When lanthanum lutetium indium oxide (La24LuIn7O48) in Cm, No. 8 is calculated with r2SCANh, the calculated band gap in the presence of spin-orbit coupling is 4.15 eV, the volumetric mass density is 6.43 g/cm³ and the energy above the convex hull of competing phases is 36 meV atom⁻¹.
When strontium magnesium titanium oxide (Sr7MgTi12O32) in Cm, No. 8 is calculated with hybrid DFT (HSE06), the calculated band gap in the presence of spin-orbit coupling is 4.15 eV, the volumetric mass density is 4.21 g/cm³ and the energy above the convex hull of competing phases is 47 meV atom⁻¹.